Calculated properties

Compound, System, Method, r(Sc–Br) of the scissile bond [Å], MBO of the Sc–Br bond that breaks in the reaction, r(Al–C) of the scissile bond [Å], MBO of the Al–C bond that breaks in the reaction, d(Sc–C) for the bond formed by the reaction [Å], Mayer bond order (MBO) of the Sc–C bond created during the reaction
ligand-exchange intermediate for Sc(CH₃)Br₂(g) + Al(CH₃)₃(g) → Sc(CH₃)₂Br(g) + Al(CH₃)₂Br(g), "singlet, with both the reactant and the product bonds", ωB97X-D3(BJ), 2.55, 0.68, 2.08, 0.66, 2.27, 0.56